Within rev-vdW-DF2, SiF3CH3 on Si/Ti-terminated Ti5Si3(0001) (remark: this method missed its lab check on binding energies; the program warned about an electronic state) is found to have a harmonic Gibbs free energy of adsorption at 10 Pa and 200 °C of -0.11 eV, a harmonic Gibbs free energy of adsorption at 10 Pa and 300 °C of 0.15 eV and a harmonic Gibbs free energy of adsorption at 10 Pa and 400 °C of 0.40 eV. Within r2SCAN+rVV10//rev-vdW-DF2, cyclo[CH2CH2CH2CHCH] adsorbed on Al-terminated D023-ZrAl3(110) (remark: the same calculation in rev-vdW-DF2 missed its lab check on binding energies) is found to have a harmonic Gibbs free energy of adsorption at 10 Pa and 200 °C of 0.33 eV, a harmonic Gibbs free energy of adsorption at 10 Pa and 300 °C of 0.60 eV and a harmonic Gibbs free energy of adsorption at 10 Pa and 400 °C of 0.87 eV.